In<sub>3</sub>Ir<sub>2</sub>, (0001) slab, film thickness ~11 Å / HSE06 hybrid DFT / work function φ: 4.37 eV
(110)-oriented Ni<sub>2</sub>Co<sub>7</sub>Ir surface in No. 12, film 9.8 angstroms in thickness / DFT (PBEsol) / work function φ: 4.53 eV
platinum monoboride, (11-20) slab, around 9 angstroms thick, outermost platinum swapped out for nickel / HSE06 hybrid DFT / work function φ: 4.83 eV
(10-10)-oriented Ni<sub>3</sub>Sc<sub>2</sub>Si surface in No. 194, film 12.8 angstroms in thickness / r2SCAN meta-GGA / work function φ: 3.67 eV
(11-20)-oriented molybdenum hemicarbide surface in No. 166, film 8.9 angstroms in thickness / DFT (PBEsol) / work function φ: 4.12 eV; vs measured: Mo2C (phase not stated): work function 4.74 eV
(100)-oriented Co<sub>5</sub>V<sub>2</sub>Ta surface in No. 139, film 9.0 angstroms in thickness / DFT (PBEsol) / work function φ: 4.61 eV
Au6Cu5In, (001) film, about 13 Å thick ({110} on the underlying cubic axes), with Ni for the outermost Au / DFT (PBEsol) / work function φ: 4.88 eV
AlPtCa, (10-10) slab, thickness: approx. 12 Å, indexing: ordered cell, substitution: Zr for outermost Ca / DFT-LDA / work function φ: 3.50 eV
(100)-oriented Sc<sub>2</sub>SbBi surface in No. 57, film 8.3 angstroms in thickness / r2SCAN+SOC / work function φ: 4.33 eV
(110)-oriented Al<sub>3</sub>Ni<sub>3</sub>PtCo surface in No. 99, film 6.0 angstroms in thickness / HSE06 hybrid DFT / work function φ: 4.93 eV
(001)-oriented Bi<sub>2</sub>Sn<sub>2</sub>Ca surface in No. 63, film 6.9 angstroms in thickness / SG4 / work function φ: 3.61 eV
Co3Sn4 in R-3m, (10-11) surface, 10.3 Å film / r2SCAN+rVV10 / work function φ: 4.46 eV
(100)-oriented Ag<sub>2</sub>PtY surface in No. 139, film 6.0 angstroms in thickness / N12 / work function φ: 3.74 eV
(001)-oriented Nb<sub>8</sub>Ta<sub>3</sub> surface in No. 12, film 12.4 angstroms in thickness / HSE12 / work function φ: 3.70 eV
Co<sub>5</sub>Te<sub>6</sub>, (10-11) slab, film thickness ~11 Å / N12 / work function φ: 4.23 eV
NbPtSi in Pnma, (010) surface, 7.6 Å film / HISS / work function φ: 4.66 eV
(110)-oriented niobium sesquioxide surface in No. 15, film 8.8 angstroms in thickness / DFT (PBEsol) / work function φ: 4.15 eV
(10-10)-oriented CuY<sub>3</sub>Mg<sub>3</sub>Ge<sub>2</sub> surface in No. 189, film 12.4 angstroms in thickness / DFT (PBEsol) / work function φ: 3.08 eV
TaS2, Bi substituting for S in a sheet, 1 in 24 / HISS (remark: doubtful: the cells may differ in a second way, such as a distortion that only some of them made, so their differences needn't come from the stated change) / work function φ: 5.35 eV
(10-10)-oriented GaCu<sub>2</sub>Y<sub>3</sub>Mg<sub>3</sub> surface in No. 189, film 19.3 angstroms in thickness / r2SCAN meta-GGA / work function φ: 3.18 eV
(001)-oriented CrTa<sub>2</sub> surface in No. 139, film 9.7 angstroms in thickness / OFR2 / work function φ: 4.16 eV
(110)-oriented IrFeRuSi surface in No. 216, film 8.3 angstroms in thickness / vdW-DF-cx / work function φ: 4.79 eV
(10-10)-oriented Sn<sub>3</sub>Rh<sub>2</sub>IrSc<sub>3</sub> surface in No. 189, film 12.8 angstroms in thickness / DFT (PBEsol) / work function φ: 4.10 eV
Hf2ZrN2 in R3m, (11-20) surface, 8.0 Å film / vdW-DF-cx / work function φ: 2.93 eV
(10-10)-oriented Zn<sub>6</sub>Pt<sub>3</sub>Ba<sub>2</sub> surface in No. 189, film 13.5 angstroms in thickness / r2SCAN+SOC / work function φ: 2.77 eV
InSrN, (100) slab, thickness: approx. 10 Å, indexing: ordered cell, substitution: Ag for outermost In / MS0 / work function φ: 2.97 eV
(100)-oriented SnY<sub>5</sub>Se<sub>4</sub> surface in No. 87, film 4.6 angstroms in thickness / DFT (PBEsol) / work function φ: 2.95 eV
(110)-oriented CoIrMo<sub>2</sub> surface in No. 123, film 5.7 angstroms in thickness / HISS / work function φ: 4.49 eV
(11-20)-oriented Ta<sub>4</sub>C<sub>2</sub>N surface in No. 166, film 6.2 angstroms in thickness / BEEF-vdW / work function φ: 4.02 eV
(001)-oriented AlGa<sub>2</sub>Sr surface in No. 62, film 5.7 angstroms in thickness / WC (remark: doubtful) / work function φ: 3.07 eV
(001)-oriented Pt<sub>2</sub>FeV surface in No. 59, film 9.4 angstroms in thickness / r2SCAN meta-GGA (remark: doubtful) / work function φ: 5.01 eV
(0001)-oriented Ag<sub>3</sub>Sc<sub>2</sub>Mg<sub>2</sub> surface in No. 166, film 21.3 angstroms in thickness / OFR2 / work function φ: 3.67 eV